Calculated properties

1. Zr8C3N4 (C2/m), dilute Mo solute: r2SCAN meta-GGA E_sol(Mo) 2.00 eV, enthalpy of dissolution per Mo atom at saturation 2.00 eV, ΔV per Mo atom -5.4 Å³
2. ZrTi5C3 (C2/m), molybdenum dissolved at low concentration: r2SCAN meta-GGA E_sol(Mo) 0.09 eV, enthalpy of dissolution per Mo atom at saturation 0.35 eV, ΔV per Mo atom -8.4 Å³